rhombohedral Na7US6 (sodium uranium sulfide) (space group R3) by r2SCAN meta-GGA => shortest U–S bond length 2.64 Å, shortest Na–S bond length 2.70 Å
Na$_2$La$_2$PtO$_6$ (space group C2, monoclinic) by r2SCAN meta-GGA => shortest Pt–O bond length 2.02 Å, shortest Na–O bond length 2.33 Å, shortest La–O bond length 2.36 Å
ordered Na$_{0.5}$Li$_{0.5}$TiO$_2$ (space group P1, triclinic) by r2SCAN+U => shortest Ti–O bond length 1.99 Å, shortest Li–O bond length 2.18 Å, shortest Na–O bond length 2.29 Å
ordered W$_{0.25}$Mo$_{0.75}$Te$_{1.5}$Se$_{0.5}$ (space group P3m1, trigonal) by r2SCAN+rVV10 => shortest Mo–Se bond length 2.57 Å, shortest Mo–Te bond length 2.71 Å, shortest W–Te bond length 2.71 Å
SmGdO$_2$Se (space group P3m1, trigonal) by r2SCAN meta-GGA => shortest Gd–O bond length 2.30 Å, shortest Sm–O bond length 2.33 Å, shortest Gd–Se bond length 3.01 Å
U$_3$Al$_2$Si$_3$ (space group I4cm, tetragonal) by r2SCAN meta-GGA => shortest Al–Si bond length 2.56 Å, shortest U–Si bond length 2.75 Å
Ta6Mo5Pd (space group Immm) by r2SCAN meta-GGA => shortest Ta–Mo bond length 2.75 Å, shortest Ta–Pd bond length 2.82 Å
La$_3$ZnGa (space group Cmcm, orthorhombic) by r2SCAN meta-GGA => shortest La–Zn bond length 3.19 Å, shortest La–Ga bond length 3.22 Å
FeRh$_6$Pt$_2$ (space group P4$_2$/mnm, tetragonal) by r2SCAN meta-GGA => shortest Rh–Pt bond length 2.67 Å, shortest Fe–Pt bond length 2.68 Å
Sc$_2$B$_3$C (space group Pmm2, orthorhombic) by r2SCAN meta-GGA => shortest B–C bond length 1.70 Å, NN B–B separation 1.76 Å, shortest Sc–B bond length 2.47 Å
Rb$_2$PaI$_6$ (space group Fm$\bar{3}$m, cubic) by r2SCAN+rVV10 => shortest Pa–I bond length 3.02 Å, shortest Rb–I bond length 4.17 Å
Pd$_4$SnSe$_8$ (space group F$\bar{4}$3m, cubic) by r2SCAN meta-GGA => shortest Pd–Se bond length 2.51 Å, shortest Sn–Se bond length 2.65 Å
Sr2CeOsO6 (space group P21/c) by r2SCAN meta-GGA => shortest Os–O bond length 1.97 Å, shortest Ce–O bond length 2.23 Å, shortest Sr–O bond length 2.55 Å
Mg$_2$CuAl$_3$ (space group P6$_3$/mmc, hexagonal) by r2SCAN meta-GGA => shortest Cu–Al bond length 2.57 Å, shortest Mg–Al bond length 2.99 Å
Na$_5$CoO$_2$(CO$_3$) (space group P2, monoclinic) by r2SCAN+U => shortest C–O bond length 1.28 Å, shortest Co–O bond length 1.78 Å, shortest Na–O bond length 2.26 Å
Ca$_3$ScPd$_4$ (space group P4/mmm, tetragonal) by r2SCAN meta-GGA => shortest Sc–Pd bond length 2.82 Å, shortest Ca–Pd bond length 3.00 Å
Na$_2$DyPuO$_6$ (space group R3, rhombohedral) by r2SCAN meta-GGA => shortest Pu–O bond length 2.00 Å, shortest Dy–O bond length 2.23 Å, shortest Na–O bond length 2.34 Å
K$_2$PtPaO$_6$ (space group Fm$\bar{3}$m, cubic) by r2SCAN meta-GGA => shortest Pt–O bond length 1.97 Å, shortest Pa–O bond length 2.15 Å, shortest K–O bond length 2.92 Å
ScCoCu (space group Imma) by r2SCAN meta-GGA => NN Co–Co separation 2.41 Å, NN Cu–Cu separation 2.43 Å, shortest Sc–Cu bond length 2.84 Å
Hf2VNi (space group P4/mmm) by r2SCAN meta-GGA => shortest Hf–Ni bond length 2.77 Å, shortest Hf–V bond length 2.86 Å
Cu$_2$V$_7$S$_{12}$ (space group P$\bar{1}$, triclinic) by r2SCAN meta-GGA => shortest V–S bond length 2.33 Å, shortest Cu–S bond length 2.38 Å
La$_3$Mg$_2$SbO$_9$ (space group P2$_1$/c, monoclinic) by r2SCAN meta-GGA => shortest Sb–O bond length 1.98 Å, shortest Mg–O bond length 2.01 Å, shortest La–O bond length 2.31 Å
TlPb$_2$Ta$_3$O$_{10}$ (space group P4/mmm, tetragonal) by r2SCAN meta-GGA => shortest Ta–O bond length 1.77 Å, shortest Pb–O bond length 2.64 Å, shortest Tl–O bond length 3.15 Å
TaPd$_5$ (space group Cmmm, orthorhombic) by r2SCAN meta-GGA => NN Pd–Pd separation 2.71 Å, shortest Ta–Pd bond length 2.71 Å
ordered Rb$_{0.5}$Li$_{0.5}$LaS$_2$ (space group Cmcm, orthorhombic) by r2SCAN+rVV10 => shortest Li–S bond length 2.41 Å, shortest La–S bond length 2.84 Å, shortest Rb–S bond length 3.37 Å
EuOsO$_4$ (space group P$\bar{1}$, triclinic) by r2SCAN meta-GGA => shortest Os–O bond length 1.88 Å, shortest Eu–O bond length 2.24 Å
RbGaHfSe$_3$ (space group P2$_1$/m, monoclinic) by r2SCAN+rVV10 => shortest Hf–Se bond length 2.60 Å, shortest Ga–Se bond length 2.64 Å, shortest Rb–Se bond length 3.42 Å
Lu$_2$Co$_2$Al (space group Immm, orthorhombic) by r2SCAN meta-GGA => NN Co–Co separation 2.26 Å, shortest Co–Al bond length 2.52 Å, shortest Lu–Co bond length 2.84 Å
KSr$_2$PuO$_6$ (space group P2$_1$/c, monoclinic) by r2SCAN+U => shortest Pu–O bond length 1.98 Å, shortest Sr–O bond length 2.49 Å, shortest K–O bond length 2.54 Å
NbV$_2$Sn (space group P4/mmm, tetragonal) by r2SCAN meta-GGA => shortest Nb–V bond length 2.75 Å, shortest V–Sn bond length 2.87 Å
MnAlPaO$_5$ (space group C2/c, monoclinic) by r2SCAN+U => shortest Al–O bond length 1.87 Å, shortest Mn–O bond length 2.00 Å, shortest Pa–O bond length 2.09 Å
MgAu$_8$Al$_2$ (space group P$\bar{1}$, triclinic) by r2SCAN meta-GGA => shortest Au–Al bond length 2.57 Å, shortest Mg–Au bond length 2.81 Å